Calculated properties

When ion-pair production in the gas phase (e + ZrF(NH2) → Zr(NH2)⁺ + F⁻ + e) is calculated with CCSD(T)//ωB97X-D3(BJ) (remark: not checked against measurements; a ground state's spin is unsure), the 0 K thermochemical limit for the reaction is 9.43 eV.

When gaseous TaBr⁺ (quartet, cation of: tantalum monobromide) is calculated with ωB97X-D3(BJ), the net atomic charge of tantalum in the Hirshfeld scheme is 0.89 e, the net atomic charge of bromine in the Hirshfeld scheme is 0.11 e, the integrated spin density on the Ta atom (Hirshfeld partitioning) is 2.98 and the integrated spin density on the Br atom (Hirshfeld partitioning) is 0.03.

When H adatom on free-standing monolayer SnO is calculated with dielectric-dependent range-separated hybrid r2SCAN (remark: the defect holds the carrier little better than the perfect sheet does; an unsure charge correction; such values missed their lab check), the E(-1/-2) - E_VBM is 5.42 eV, the E_CBM - E(-1/-2) is 0.20 eV and the (-1/-2) transition level referenced to vacuum is -1.63 eV.

We ran transition-state theory with Eckart tunneling on r2SCAN-D4//ωB97X-D3(BJ) on the gas-phase reaction CH3CH2OH + Si(CH3)(OSiH3)3 → CH4 + Si(OSiH3)3(OCH2CH3) (second reactant: a molecular model of a methyl; surface modeled: a low-k organosilicate) (remark: not checked against measurements) and found that its decadic logarithm of the reaction rate constant in cm³ per molecule per second at 100 °C in the high-pressure limit is -36.5, its decadic logarithm of the reaction rate constant in cm³ per molecule per second at 200 °C in the high-pressure limit is -32.2, its decadic logarithm of the reaction rate constant in cm³ per molecule per second at 300 °C in the high-pressure limit is -29.4 and its decadic logarithm of the reaction rate constant in cm³ per molecule per second at 400 °C in the high-pressure limit is -27.3.

We ran LAK ΔSCF on r2SCAN geometries on an O atom (neighbours Ga at 1.87 Å (which has 5 O), Ga at 1.87 Å (4 O), In at 2.14 Å (6 O); 2.33 Å from the defect) at interstitial H (charge -1; as H on metal; nearest metals In at 1.8 Å, Ga at 1.8 Å, Zn at 2.8 Å, Ga at 3.0 Å and In at 3.1 Å) in amorphous In-Ga-Zn-O (In:Ga:Zn = 2:3:1) (remark: not checked against measurements; a learned potential made the glass; usually not the lowest form at this charge; without the cell's charged background, about 0.2 eV higher per unit of positive charge) and found that its EB(O 1s) − ⟨EB(O 1s, defect-free film)⟩ is -0.55 eV.

We ran r2SCAN on an In atom (neighbours O at 2.09, 2.10, 2.19, 2.20 and 2.22 Å; nearest metal Zn at 3.25 Å; 3.51 Å from the defect) at an O vacancy (charge +1; the missing O was bonded to 3 Ga; nearest metals Ga at 1.8 Å, Ga at 2.0 Å, Ga at 2.4 Å, Ga at 2.8 Å and Zn at 3.4 Å) in amorphous InGaZnO4 generated with a cooling rate of 3 K/ps (remark: a learned potential made the glass; this form is never the stable one in HSE06) and found that its local s spin magnetization inside the PAW sphere is -0.001 electrons, its atomic p spin population (PAW sphere) is -0.001 electrons and its d contribution to the atomic spin moment inside the PAW sphere is 0.000 electrons.

We ran RPBE + dilute-defect thermodynamics with r2SCAN vibrations on Zr on Al's site paired with interstitial Al in Zr3Al (Pm-3m) (lowest such form found) (remark: not checked against measurements) and found that its log10 of the equilibrium defect site fraction (per lattice site) at 400 °C, on-stoichiometry is -24.5, its log10 ceq (per lattice site) at 400 °C, Al-rich by 0.2 at.% is -25.2 and its log10 ceq (per lattice site) at 400 °C, Zr-rich by 0.2 at.% is -23.9.

We ran HSE06 on r2SCAN+rVV10 geometries on Lu-doped polar orthorhombic ZrO2 (Pca2₁) with Lu on 12.5% of cation sites and charge-compensating vacancies on 3.12% of O sites (zero external stress, single Zr28Lu4O62 SQS cell, concerted ferroelectric switching via tetragonal geometry) and found that its calculated VBM–CBM gap (at the transition state) is 5.22 eV.

We ran DLPNO-CCSD(T)/CBS//B3LYP-D4 plus ωB97M-V/SMD solvation on the aqueous cleavage of the Si-N bond of Si(NH2)2F-NHSiH3 (a cluster model of silicon nitride) by acid hydrolysis with H3O⁺ (2 further explicit waters, etchant at 1 mol/L, associative path) (remark: this method missed its lab check) and found that its Gibbs free energy of association of the separated reactants into the reactant complex at 25 °C is -18.2 kJ/mol, its Gibbs free energy of the first transition state (Si-O bond formation) relative to the separated reactants at 25 °C is -7.9 kJ/mol, its free energy of intermediate 1 (adduct) at 25 °C with respect to the separated reactants is -21.8 kJ/mol, its ΔG(separated reactants → TS2) at 25 °C with 3 H transfers in TS2 is -7.7 kJ/mol, its G(INT2, adduct) − G(separated reactants) at 25 °C is -86.1 kJ/mol and its free-energy change at 25 °C on going from the isolated reactants to the third transition state (formation of the Si-O bond) is -60.7 kJ/mol.

We ran HISS on a Lu-on-Hf substitution in monoclinic hafnium(IV) oxide (net magnetization 2 μB (q = +1), 1 μB (q = 0)) (remark: the same atoms are lower as another defect; from an extrapolated curve; such values missed their lab check) and found that its Franck–Condon shift dFC in charge state +1, from the geometry of charge state 0 is 1.27 eV and its Huang–Rhys factor in charge state +1, starting from the geometry of charge state 0 is 40.

When the reaction RhCp(CO)2(g) + 2 Al(CH3)2Cl(g) → RhAl(s) + Al(CH3)Cl2(g) + CpH(g) + 3/2 C2H2(g) + 2 CO(g) + 5/2 H2(g) is calculated with r2SCAN+rVV10//rev-vdW-DF2 (remark: this method missed its lab check, putting depositions too far uphill), the reaction energy from total electronic energies is 4.52 eV, the ΔrG at 200 °C, pi = 1 bar for every gas is 1.06 eV, the ΔrG at 300 °C, pi = 1 bar for every gas is 0.47 eV and the ΔrG at 400 °C, pi = 1 bar for every gas is -0.12 eV.

When an ordered monolayer of the alcohol C4H10O (R-OH → RO* + ½ H2, R = butyl) on bare (0001)-oriented cobalt surface (coverage 5.44 molecules nm⁻², 2 per surface cell) is calculated with r2SCAN+rVV10 on rev-vdW-DF2 geometries (remark: not checked against measurements; uncertain by about 0.2 μB), the FM slab spin moment difference, coated minus uncoated is 0.3 μB per molecule.

We ran RPBE + transition-state theory with r2SCAN vibrations on Al_Pd-V_Pd pair in Al3Pd2 (P-3m1) (remark: the same calculation in r2SCAN missed its lab check on diffusion in compounds; a lower path may exist) and found that its log10 of the defect diffusivity in the basal plane in cm²/s at 300 °C is -16.7.

When an Ar interstitial defect in bixbyite diindium trioxide (Ia-3) (at the chemical-potential limit giving the lowest formation energy, Δμ(Ar) = 0 eV (elemental reference)) is calculated with r2SCAN with HSE06 band edges (remark: a lower state may be missing; not checked against measurements), the defect formation energy at the valence band maximum (q = 0) is 5.16 eV and the defect formation energy with EF halfway between the VBM and CBM is 5.16 eV.

We ran HSE06 on r2SCAN geometries on an In atom (bonded to 6 O; 3.65 Å from the defect) at an O vacancy holding two H (charge 0; as two H on metals; the missing O was bonded to 3 In; nearest metals In at 2.0 Å, In at 2.1 Å, In at 2.3 Å, In at 2.8 Å and In at 3.3 Å) in amorphous In-Zn-O with In:Zn = 5:1 (remark: such values missed their lab check, which had only other elements; a learned potential made the glass; the sign means little, as η is near 1) and found that its ¹¹⁵In quadrupolar coupling constant C_Q is -205 MHz.

When methoxo(methyl)bis(methylcyclopentadienyl)hafnium adsorbed on a full inhibitor layer of acetic acid (bound by AcOH → C2H3O2* + ½ H2; 7.4 per nm²) on W (110), bare (1.48 nm² surface unit cell) is calculated with transition-state theory on optB88-vdW//r2SCAN+rVV10 (remark: not checked against measurements; its electronic state is in doubt; with estimated vibrations), the decadic logarithm of the molecular desorption rate constant in s⁻¹ at 150 °C is 10.5 and the decadic logarithm of the molecular desorption rate constant in s⁻¹ at 250 °C is 12.1.

When an ordered monolayer of the alkene C10H20 (Si-H* + R-CH=CH2 → Si-CH2CH2R*, R = octyl) on Si(111), with one H on each top Si atom (3.13 molecules per nm², 2 per cell) is calculated with rev-vdW-DF2 (remark: this kind of calculation missed its lab check), the z_max(molecules) − z_max(uncoated surface), excluding H atoms is 8.6 angstrom.

We ran rev-vdW-DF2 on Fe_4 cluster on monolayer WSe2 (most stable structure located, not reacted with the substrate) (remark: the same calculation in r2SCAN+rVV10 missed its lab check) and found that its average adatom–adatom binding energy per atom of the cluster, isolated-adatom reference (positive = attractive) is 1.16 eV, its E_detach (one atom to an isolated adatom) is 2.03 eV, its energy per atom relative to the bulk metal is 2.33 eV and its cohesive energy per atom of the adsorbed cluster, including its bonding to the surface, vs. free atoms (positive = bound) is 2.70 eV.

When AlCl2F adsorbed on Al-terminated Al3Ti(110) is calculated with RPBE//rev-vdW-DF2 (remark: the same calculation in rev-vdW-DF2 missed its lab check on binding energies), the ΔG_ads (harmonic approximation, 200 °C, 10 Pa) is -0.07 eV, the ΔG_ads (harmonic approximation, 300 °C, 10 Pa) is 0.19 eV and the ΔG_ads (harmonic approximation, 400 °C, 10 Pa) is 0.45 eV.

We ran r2SCAN on an In atom (bonded to 5 O; to 6 O without the defect; 2.35 Å from the defect) at an O vacancy (charge +2; the missing O was bonded to 3 In and 1 Zn; nearest metals In at 2.4 Å, In at 2.4 Å, In at 2.4 Å, Zn at 2.9 Å and In at 3.2 Å) in amorphous In-Ga-Zn-O (In:Ga:Zn = 3:1:2) (remark: not checked against measurements; a learned potential made the glass; without the cell's charged background, about 0.2 eV higher per unit of positive charge; with the core hole its sign may differ) and found that its In 1s binding energy shift without final-state effects, relative to the In average in the defect-free film is 0.38 eV and its In 1s binding energy shift in the initial-state approximation, relative to the same atom without the defect is 0.46 eV.

When one Rh atom on free-standing monolayer graphene with a V2 defect singly H-terminated at all 4 rim sites is calculated with rev-vdW-DF2 on r2SCAN+rVV10 geometries (remark: the same calculation in r2SCAN+rVV10 missed its lab check), the Eb at the lowest-energy site, relative to the free atom (positive = bound) is 3.35 eV, the ETS (through-sheet penetration, free atom = 0) is -2.40 eV, the energy of the lowest-energy site referenced to the adatom on the pristine sheet is -1.58 eV and the energy difference between the penetration transition state and an adatom on the pristine sheet, positive if the transition state is higher is -0.63 eV.

We ran r2SCAN + Boltzmann transport with a constant mean free path on ReTi2B2 (P4/mbm) (relaxed using the r2SCAN functional) (remark: not checked against measurements) and found that its transverse orbital magnetoresistance Δρ/ρ at Bλ = 100 T nm (averaged over three axes) is 1.3 %, its transverse orbital magnetoresistance Δρ/ρ at Bλ = 1000 T nm (averaged over three axes) is 39 %, its orbital Δρ/ρ (B ∥ I, three-axis average, Bℓ = 100 T nm) is 0.57 % and its orbital Δρ/ρ (B ∥ I, three-axis average, Bℓ = 1000 T nm) is 6.4 %.

We ran B2GP-PLYP-D3(BJ)//ωB97X-D3(BJ) on the gas-phase dissociative ionization e⁻ + AlF3(OMe2) → AlF3⁺ + Me2O + 2 e⁻ (remark: not checked against measurements) and found that its 0 K thermochemical limit for the reaction is 15.93 eV.

We ran HSE06-D3(BJ)//r2SCAN+rVV10 on the reaction [C2H3O2]* + WCl5 → Cl* + [C2H3O2]WCl4* at a full inhibitor layer of acetic acid (bound by AcOH + OH* → C2H3O2* + H2O; 5.4 per nm²), less one molecule per cell, on amorphous Al2O3 surface bearing 7.2 OH groups per nm² (1.11 nm² surface unit cell) (remark: not checked against measurements; from a constrained structure, not a true saddle; one patch of a glass that a learned potential made; the reference layer relaxed to a lower form; the slab has a lower form) and found that its ETS relative to the separated reactants is 0.12 eV and its Ea from the adsorbed state is 1.86 eV.